DFT results

alpha-cristobalite SiO2 (101) surface carrying 4.9 × 10¹⁴ single silanols/cm², band of the skeletal bend at C bonded to O and Ru (mixed with the skeletal bend at Ru bonded to seven C and O; the 3rd highest in wavenumber of 3 such; one mode per cell) at the reacting site after the step O-H* + RuCpEt(CO)2 → O-Ru(C5H5)(CO)2* + C2H6, 1.6 nm² surface cell; rev-vdW-DF2 (remark: such values missed their lab check in r2SCAN+rVV10; the product may have lower forms); harmonic frequency ω 435 cm-1